compound; case; theory; remark; result
gaseous La(OEt)3; name: triethoxolanthanum; ωB97X-D3(BJ); -; ZPE 5.681 eV
Ru at the Σ5 (001) twist grain boundary in fcc Rh; 1.38 solute atoms per nm²; PBEsol; the same calculation in r2SCAN missed its lab check; strongest-binding-site segregation energy, relative to the most stable site in bulk Rh (negative if bound) -0.07 eV
Ge(111) capped by a monolayer of F, one on each topmost Ge; etch step (*Ge)3GeF + H2O(g) + H2O(g) → (*Ge)3Ge(OH) + HF(g) + H2O(g) (H2O replacing F, with a second H2O as the proton's relay), lateral cell area of 1.25 nm²; r²SCAN+rVV10; -; "ZPE correction to Ea (from the adsorbed state) -0.04 eV; ZPE correction to the transition-state energy (vs. separated reactants) 0.17 eV; zero-point contribution to E_coads of both molecules before reaction 0.20 eV; ΔZPE of reaction (separated reactants → separated products) -0.02 eV"
ZnF2(110) + 1 ZnF2 unit; reaction Zn* + 2 F* + HCOOH(g) → ZnF(HCOO)(g) + HF(g) at the added Zn atom (originally bonded to 5 F), lateral cell area of 1.65 nm²; ωB97M-V//r²SCAN+rVV10; r2SCAN+rVV10 missed its lab check on which materials etch; energy change of the overall reaction per etched atom 2.22 eV
HfO2(-111) (monoclinic, hydroxylated, 2.3 terminal OH nm⁻² + 2.3 bridging OH nm⁻²); Cl atom (bonded to S, and to Hf of the surface) of intact adsorbed SOCl2, surface coverage 0.76 nm⁻²; r²SCAN on r²SCAN+rVV10 geometries; "partly dissociated, with a bond stretched by over 18%; at best metastable, as a reacted form is lower"; "ground-state q_Bader(Cl) -0.47 e; Cl Bader charge (core-hole state, incl. hole charge) 0.09 e; adsorbate's uptake of Bader electrons in response to core ionisation (overstates the charge transfer) 0.23"
interface-adjacent O vacancy for o-HfO2(100) on a-SiO2; 5.7 Å deep in the a-SiO2 layer measured from interface 1, bonded to 2 Si; HSE06; "one site in one model; includes a wider rearrangement of the stack; this method missed its lab check; includes rebonding"; ΔQ (+2/0) 11.8 amu^½ Å
a 6-atom Nb cluster on α-cristobalite SiO2(101) with 4.9 F per nm²; unreacted with the surface; rev-vdW-DF2; "the same calculation in r2SCAN+rVV10 missed its lab check; may include a change of the surface itself; rests on an intact structure that is metastable against reacting with the surface"; flat-lying to heaped or upright conversion energy -3.24 eV
freestanding (-111)-oriented monoclinic Hf0.5Zr0.5O2 (P21/c) thin film with a thickness of 6 cation layers; plane-by-plane Hf–Zr alternation, no passivation, Dy_Hf ×2 and V_O ×1 per 44 Å², dopants in the second cation plane; LDA on r²SCAN+rVV10 geometries; "the same calculation in r2SCAN+rVV10 missed its lab check; includes a move of the O vacancy to the surface"; E_seg(Dy) vs. slab center, negative means segregation is favored -0.628 eV per Dy
a-HfO2 on a-In2O3; "Hf atom (bonded to 6 O at 2.11 to 2.23 Å and 1 F at 2.11 Å; bonded to the added F; 5.2 Å into the amorphous HfO2 from the interface) at an O vacancy with added F (charge +1; 5.5 Å into the amorphous HfO2 from the interface) in a stack"; HSE06 ΔSCF; "atoms' shifts narrowly missed their lab check; one small model of the interface; the frozen core made Hf's shifts 21% too large in test molecules"; Hf 4f core-level shift (CLS) referenced to the same atom in the defect-free cell 0.62 eV
a-GaZnO (Ga:Zn = 1:5); "O atom (bonded to 2 Ga and 2 Zn; 3.21 Å from the defect) at interstitial H (charge -1; as H on metal; nearest metals Zn at 1.6 Å, Zn at 1.7 Å, Zn at 2.5 Å, Zn at 3.0 Å and Ga at 3.0 Å)"; HSE06 on r²SCAN geometries; "such values missed their lab check; a learned potential made the glass; usually not the lowest form at this charge; includes a lasting rearrangement of the glass"; ¹⁷O QCC (C_Q) 3.17 MHz
a Si dangling bond (backed by two Si and one O) near the interface of SiO2 on Si0.75Ge0.25(001) strained to Si; 0.7 Å into the Si0.75Ge0.25 from interface 2, total charge +1, reaction: Si-F → bare Si + F in a nearby bond; HISS; "one path at one site in one model; more than one step, with one saddle converged; not checked against measurements"; E_‡ relative to the neutral passivated site and a separate hole at the Si0.75Ge0.25 VBM 3.15 eV
a-GaZnO (Ga:Zn = 1:1); "Zn atom (neighbours O at 1.97, 2.05, 2.17 and 2.49 Å; H at 1.63 Å; nearest metal Ga at 2.90 Å; 1.63 Å from the defect) at an O vacancy with one H 2.5 Å away (charge -1; as H on metal; the missing O was bonded to 1 Ga and 2 Zn; the metals nearest to the vacant site are Ga at 1.6 Å, Zn at 1.7 Å, Zn at 2.2 Å, Ga at 2.9 Å and Ga at 3.3 Å)"; LAK ΔSCF on r²SCAN geometries; "not checked against measurements; a learned potential made the glass; metals trap two of the electrons; without the cell's charged background, about 0.2 eV higher per unit of positive charge"; Zn 2p core-level shift (CLS) from the mean Zn binding energy in the pristine film -0.18 eV